Calculated properties

[PBEsol on r²SCAN geometries] orthorhombic NiSi (space group Pnma), iridium diffusion via vacancies, substitutional on the Ni site, paired with a Ni vacancy, b < a < c setting (remark: not checked against measurements; activation energies built on it missed their lab check): migration barrier (along [100]) = 2.84 eV, upper bound on the migration barrier (in all three dimensions) = 2.97 eV, top of the highest hop in which the guest moves (above the lowest guest-vacancy pair) = 2.97 eV
[PBEsol + non-self-consistent spin-orbit coupling on rescaled r²SCAN geometries] cubic ZrN (space group Fm3̄m), unsupported 3.04-nm-thick nanosheet with (111) faces, made, 23 atomic planes, both outermost planes Zr, [12̄1] transport at 300 K (remark: not checked against measurements; functionals differ widely on its moments; run without spin, though it may be magnetic): ballistic conductance per width (Fermi level shifted by -0.2 eV) = 25.2 G₀/nm, ballistic conductance per width (Fermi level shifted by -0.1 eV) = 27.3 G₀/nm, ballistic conductance per width (Fermi level shifted by +0.1 eV) = 28.3 G₀/nm, ballistic conductance per width (Fermi level shifted by +0.2 eV) = 30.0 G₀/nm